- YCd2SbO6 in R3: SevenNet-0 (machine-learned potential) (remark: without LO-TO splitting) maximum zone-center phonon frequency (no LO-TO splitting) 655 cm-1
- tetragonal Rb2SeCl4I2 in I4/m, No. 87: r²SCAN+D4 formation energy from the elements -1.23 eV per atom
- tetragonal TiCoAl in I4mm, No. 107, ε_[001] = -1%, uniaxial: r2SCAN meta-GGA ρph(300 K) in the ab plane 58.52 μΩ cm, ρph(300 K) along c 40.84 μΩ cm, λep 0.618, 300 K electron mean free path 3.267 nm
- rutile SnO2 in P42/mnm, No. 136, under biaxial strain of +3% in the (100) plane, other dimensions fixed: r2SCAN meta-GGA strain-induced change in total energy 31.47 meV atom⁻¹, mean in-plane stress σ∥ (positive = tensile) 13.00 GPa
- orthorhombic WMoRu3Ir3 in Amm2, No. 38: DFT (PBEsol) resistivity ρ at 300 K 11.5 μΩ cm
- tetragonal TiCuAl2 in P4/mmm, No. 123, lattice parameters set to ScCuAl2 values: HSE06 hybrid DFT lowest ω_opt(Γ) (< 0 if imaginary) 110.6 cm-1
- tetragonal NaBaTeF in P4/nmm, No. 129: DFT (PBEsol) calculated E_gap 2.61 eV
- BaLaRh2Ge2 in P4mm: DFT (PBEsol) density of states N(E) averaged over approximately EF ± 0.2 eV 0.558 states/eV per atom, GH 30.35 GPa, E_Hill 74.50 GPa, elastic tensor component C11 124.5 GPa, elastic tensor component C12 49.50 GPa, elastic tensor component C13 25.68 GPa
- tetragonal AlB3N4 in P-4m2, No. 115: HSE06 hybrid DFT calculated lowest direct band-gap energy E_dir 4.819 eV
- Hf4InGaO2 in P-6m2: DFT (PBEsol) (remark: without LO-TO splitting) maximum zone-center phonon frequency (no LO-TO splitting) 454 cm-1
- tetragonal PdCu2Ag in P4/mmm, No. 123, lattice parameters set to PdCu2In values: r2SCAN meta-GGA average distance from each atom to its closest neighbor 2.734 angstrom, mean Ag-site bond distance (CN = 12) 2.744 angstrom
- tetragonal ScCoFeGe2 in I-4m2, No. 119, -0.75% (001) biaxial strain: DFT (PBEsol) (remark: without LO-TO splitting) maximum zone-center phonon frequency (no LO-TO splitting) 349 cm-1